First-principles data

DFT-r2SCAN run on AlCs2O10P3 (P2_1/c) finished: root-mean-square displacement of Cs along one axis at 298 K = 0.144 Å, root-mean-square displacement of Al along one axis at 298 K = 0.090 Å, root-mean-square displacement of P along one axis at 298 K = 0.095 Å, root-mean-square displacement of O along one axis at 298 K = 0.123 Å
DFT-r2SCAN run on rutile-type F2Zn finished: root-mean-square displacement of Zn along one axis at 298 K = 0.086 Å, root-mean-square displacement of F along one axis at 298 K = 0.107 Å
DFT-r2SCAN run on BaO2Se2SrZn2 (P3m1) finished: root-mean-square displacement of Ba along one axis at 298 K = 0.103 Å, root-mean-square displacement of Sr along one axis at 298 K = 0.098 Å, root-mean-square displacement of Zn along one axis at 298 K = 0.109 Å, root-mean-square displacement of O along one axis at 298 K = 0.103 Å, root-mean-square displacement of Se along one axis at 298 K = 0.096 Å
DFT-r2SCAN run on LiNdTi2O6 (Pmc21) finished: root-mean-square displacement of Li along one axis at 298 K = 0.125 Å, root-mean-square displacement of Nd along one axis at 298 K = 0.065 Å, root-mean-square displacement of Ti along one axis at 298 K = 0.063 Å, root-mean-square displacement of O along one axis at 298 K = 0.077 Å
DFT-r2SCAN run on perovskite NaO3Sb (Pnma) finished: root-mean-square displacement of Na along one axis at 298 K = 0.098 Å, root-mean-square displacement of Sb along one axis at 298 K = 0.048 Å, root-mean-square displacement of O along one axis at 298 K = 0.080 Å
DFT-r2SCAN run on Ca2HoO6Ta (P2_1/c) finished: root-mean-square displacement of Ca along one axis at 298 K = 0.088 Å, root-mean-square displacement of Ho along one axis at 298 K = 0.064 Å, root-mean-square displacement of Ta along one axis at 298 K = 0.056 Å, root-mean-square displacement of O along one axis at 298 K = 0.087 Å
DFT-r2SCAN run on Sm4Ge3S12 (R3c) finished: root-mean-square displacement of Sm along one axis at 298 K = 0.121 Å, root-mean-square displacement of Ge along one axis at 298 K = 0.096 Å, root-mean-square displacement of S along one axis at 298 K = 0.113 Å
DFT-r2SCAN run on O12Sc6W (R-3) finished: root-mean-square displacement of Sc along one axis at 298 K = 0.070 Å, root-mean-square displacement of W along one axis at 298 K = 0.054 Å, root-mean-square displacement of O along one axis at 298 K = 0.078 Å